When monoclinic As₃Ga₃InN in Pm, No. 6 ((010) in-plane biaxial strain of +3%, no out-of-plane cell relaxation) is calculated with HSE06, the DOS within ~0.2 eV of EF is 0.022 states/eV per atom, the E(ε) − E(0) is 22.58 meV atom⁻¹ and the ⟨σ∥⟩ (tension positive) is 5.444 GPa.
When chalcopyrite MgSiAs2 in I-42d (+5.4% shear strain between [001] and [100]) is calculated with r²SCAN (remark: without LO-TO splitting), the highest-frequency Γ mode without LO–TO splitting is 397 cm^-1.
We ran MS-B86bl on scheelite-type ScVO4 in I41/a (+1.5% biaxial strain in the (001) plane) and found that its E(ε) − E(0) is 4.041 meV atom⁻¹ and its ⟨σ∥⟩ (tension positive) is 4.435 GPa.
When orthorhombic InS₃Sb in Cmc2₁, No. 36 (-2.4% axial strain in the [010] direction) is calculated with PBEsol+D3(BJ), the E(ε) − E(0) is 2.659 meV atom⁻¹ and the axial stress under uniaxial loading (tensile positive) is -1.650 GPa.
When Hf2ZrS6 in Cm (+2% uniaxial strain along [100]) is calculated with PBEsol, the volume per atom is 21.9 Å³ per atom.
We ran PBEsol on K4Pt2SeS3 in C2 and found that its εs is 9.8.
We ran r²SCAN on cubic barium indium bismuth oxide Ba₂InBiO₆ in Fm3̄m, No. 225 and found that its E_f is -2.17 eV/atom.
When hexagonal niobium diarsenide in P6₄22, No. 181 is calculated with PBEsol+DMFT, the largest lasting magnetic moment of any d shell in the paramagnetic regime is 0.111 μB, the maximum equal-time d-shell moment is 1.733 μB and the quasiparticle mass renormalisation is 1.070.